Computed values

* monoclinic NaYC2O6 in C2, uniaxial [100] strain of -0.8%: MACE-MPA-0 (machine-learned potential) V/N 12.5 Å³/atom
* trigonal In3B5Sb8 in P3m1: PBE+D3(BJ) V/N 21.2 Å³/atom
* RuGe in P63/mmc, started as wurtzite: DFT-LDA V/N 17.7 Å³/atom
* orthorhombic Fe5Co2 in Fmmm, (001) biaxial strain, ε = -2.4%: EAM (force field) V/N 11.2 Å³/atom
* monoclinic ordered Na0.5Li0.5VSe2 in P2/m, uniaxial [001] strain of -0.75%: GGA-PBEsol V/N 19.2 Å³/atom
* rhombohedral Ga7N6As in R3m: DFT-LDA V/N 12.4 Å³/atom
* orthorhombic ordered ZnS0.6Se0.2Te0.2 in Imm2, (001) biaxial strain, ε = -1%: Stillinger-Weber (force field) V/N 22.1 Å³/atom
* hexagonal WVS4 in P-6m2: PBE+D3(BJ) V/N 16.9 Å³/atom